Simulation summary

When Mg3Au4Ga2 (C2/m) is calculated with r2SCAN meta-GGA, the volume is 17.9 Å³ per atom.

We ran r2SCAN meta-GGA on tetragonal AlRuScZr (P4mm) and found that its volume is 18.0 Å³ per atom.